When MgTiN2 [Pmmn] is calculated with r2SCAN, the crystal density is 3.58 g/cm³, the formation energy ΔEcp relative to the most competing phases is 38 meV atom⁻¹ and the atomization energy per atom is 5.52 eV per atom.

Measurements on BiTeBr (P3m1) find a density of 6.65 g/cm³. We ran r2SCAN+rVV10 on bismuth tellurobromide (BiTeBr) [Pnma] and found that its crystal density is 6.72 g/cm³, its formation energy ΔEcp relative to the most competing phases is 61 meV atom⁻¹ and its atomization energy per atom is 2.66 eV per atom.

We ran r2SCAN+rVV10 on Ga2 I1 La2 [P63/mmc] and found that its crystal density is 6.47 g/cm³, its formation energy ΔEcp relative to the most competing phases is -48 meV atom⁻¹, its atomization energy per atom is 4.30 eV per atom and its total density of states (TDOS) at EF is 0.38 per eV per atom.

We ran r2SCAN on Na1 S2 Ta1 [P63/mmc] and found that its crystal density is 6.33 g/cm³ and its atomization energy per atom is 5.10 eV per atom.

When Al2 Be1 Si3 W18 [Pmmm] is calculated with r2SCAN, the crystal density is 16.03 g/cm³, the atomization energy per atom is 7.07 eV per atom and the total density of states (TDOS) at EF is 0.403 per eV per atom.

Measurements on Pb3MgNb2O9 (perovskite, Pm-3m) find a density of 8.12 g/cm³ (theoretical density). When lead magnesium niobate (Pb3MgNb2O9) [Cmmm] is calculated with r2SCAN, the crystal density is 8.22 g/cm³, the formation energy ΔEcp relative to the most competing phases is 42 meV atom⁻¹ and the atomization energy per atom is 5.52 eV per atom.

We ran r2SCAN on calcium hafnate (CaHfO3) [Cmcm] and found that its crystal density is 7.12 g/cm³, its formation energy ΔEcp relative to the most competing phases is 65 meV atom⁻¹ and its atomization energy per atom is 6.98 eV per atom.

We ran r2SCAN+rVV10 on NdPtAsO [Pmmn] and found that its crystal density is 10.02 g/cm³ and its total density of states (TDOS) at EF is 0.329 per eV per atom.